DFT results

## SnPbCSi (Pmm2), 1/1 superlattice
r2SCAN+D3(BJ) results
remark: doubtful: it includes the strain energy of another functional's geometry
E_form: 0.87 eV/atom

## SrH2 (Fm-3m)
PBE+D3(BJ) results
E_form: -0.57 eV/atom
experiment: SrH2 (α, PbCl2 type, Pnma): formation enthalpy -177 kJ/mol (298 K)

## cubic BaF2 (Fm-3m)
PBE results
E_form: -3.86 eV/atom
experiment: formation enthalpy -286.9 kcal/mol (single crystal, 298 K)

## PdPtNi2Zn4 (Pmmm), 2/2 superlattice
r²SCAN results
E_form: -0.42 eV/atom